ScMnCl5 (C2/c)
functional: PBEsol
⟨d_NN⟩ (Cl site, 2-fold coordination): 2.414 Å